- Y4Ag3Al (#123): r²SCAN shortest Y–Ag bond length 3.13 Å, shortest Y–Al bond length 3.14 Å
- U(C2O4)2·2H2O (#15): r2SCAN+rVV10 shortest H–O bond length 0.97 Å, shortest C–O bond length 1.25 Å, shortest U–O bond length 2.37 Å
- Ce3NiS6 (#36): r²SCAN shortest Ni–S bond length 2.29 Å, shortest Ce–S bond length 2.78 Å
- MnIn2TiO6 (#146): r2SCAN+U shortest Ti–O bond length 1.92 Å, shortest Mn–O bond length 2.08 Å, shortest In–O bond length 2.10 Å
- Zr2MnAl (P4/mmm): r²SCAN shortest Zr–Mn bond length 2.95 Å, shortest Zr–Al bond length 2.98 Å
- Co2Rh3Pt4 (#12): r²SCAN shortest Co–Rh bond length 2.64 Å, shortest Rh–Pt bond length 2.68 Å, dNN(Pt–Pt) 2.69 Å
- Ag2ThCl6 (#58): r2SCAN+rVV10 shortest Th–Cl bond length 2.70 Å, shortest Ag–Cl bond length 2.72 Å
- Pd4Zn5Al (C2/m): r²SCAN shortest Pd–Al bond length 2.59 Å, shortest Pd–Zn bond length 2.59 Å, dNN(Zn–Zn) 2.63 Å